Calculated properties

Compound, Space group, Case, lab value, Theory, Remark, Result
Nb3As, P42/n, (210) surface, -, r2SCAN, perhaps lowered by a distortion, surface energy γ 2.05 J m⁻²
tetragonal In₂AlSb₃, "I-4m2, No. 119", -, -, r2SCAN, -, ΔHf -0.25 eV atom⁻¹
InGaSe3, P61, (11-20) surface, -, r2SCAN+rVV10, -, surface energy γ 0.47 J m⁻²
monoclinic Ti₂Si₂O₇, "C2/m, No. 12", -, -, HSE06, -, calculated band gap 3.16 eV
monoclinic SrCoRuO₅, "P2₁/c, No. 14", -, -, r2SCAN+U, -, calculated band gap 0.92 eV
monoclinic ZnSnSbP, "Cc, No. 9", -, -, Boltzmann equation in r2SCAN+rVV10, -, "relative coherence contribution to the lattice thermal conductivity at 300 K (BTE, r2SCAN) 0.46 %; max-to-min anisotropy ratio of the phonon thermal conductivity at 300 K from r²SCAN BTE calculations 1.04; worst-direction phonon thermal conductivity kph at 300 K (Boltzmann transport, r2SCAN) 13.20 W/mK; average relative linewidth ⟨Γ/ω⟩ at 300 K from the r2SCAN phonon Boltzmann equation 0.53 %; mean κ_lat at T = 300 K obtained by solving the phonon Boltzmann equation with r2SCAN force constants 13.42 W/mK"
orthorhombic EuEr₂S₄, "Pnma, No. 62", -, -, r2SCAN, 4f moments left out; the magnetic order is undecided, maximum atomic magnetic moment μ_max 6.84 μB; μ_0M_s 0.00 T; magnetic energy difference ΔE = E_other − EFM (lowest-energy other order) -1 meV per magnetic atom
trigonal Mg₅CdO₆, "P-3m1, No. 164", temperature: 300, -, Boltzmann equation in r2SCAN, -, "mean κ_lat at T = 300 K obtained by solving the phonon Boltzmann equation with r2SCAN force constants 13.54 W/mK; worst-direction phonon thermal conductivity kph at 300 K (Boltzmann transport, r2SCAN) 6.91 W/mK; max-to-min anisotropy ratio of the phonon thermal conductivity at 300 K from r²SCAN BTE calculations 2.44; average relative linewidth ⟨Γ/ω⟩ at 300 K from the r2SCAN phonon Boltzmann equation 1.25 %; relative coherence contribution to the lattice thermal conductivity at 300 K (BTE, r2SCAN) 5.16 %"
monoclinic Mg₃SeS₂, "Cc, No. 9", -, -, HSE06, -, calculated band gap 4.14 eV
tetragonal Mg₂Ag, "I4/mmm, No. 139", -, -, r2SCAN, -, "electrical resistivity of a square nanowire 8 nm wide at 300 K (r2SCAN, with any SOC correction) 14.6 μΩ-cm; r2SCAN Drude scattering time τ of electrons at 300 K, including any SOC correction 19.0 fs; r2SCAN Ziman electron-phonon resistivity at 77 K, SOC-corrected where applicable 0.84 μΩ-cm; ωp (r2SCAN + SOC correction, if any) 7.51 eV; (1/ρ)(dρ/dT) of the phonon-limited resistivity at 300 K in r2SCAN with any SOC correction 0.357 % per K; ratio of the largest to the smallest principal resistivity 1.06"
wurtzite HgSe, -, -, HgSe (F-43m): band gap = 0.0 eV (zero-gap material), r2SCAN+rVV10, -, calculated band gap 0.00 eV
Tm3GeC, Cmcm, -, -, r2SCAN, -, B0 91 GPa
rhombohedral LaMg₂Ni₉, "R-3m, No. 166", (10-11)-oriented surface, -, r2SCAN, -, surface energy γ 1.76 J m⁻²
zircon-type LuVO₄, -, "gap: HSE06, wavelength: 589, thickness: 500", -, "r2SCAN with independent particles and HSE06's gap, at long wavelengths", -, zero-frequency IPA refractive index n(0) 2.07; IPA birefringence Δn(0) in the static limit 0.159
tetragonal LaCuOTe, "P4/nmm, No. 129", -, -, r2SCAN, -, atomic volume 20.5 Å3/atom
monoclinic NaCaBe₂(BO₃)₂F, "Cc, No. 9", -, -, r2SCAN, -, density ρ 2.76 g cm⁻³; energy above the convex hull of competing phases 13 meV/atom; atomization energy per atom 6.10 eV atom⁻¹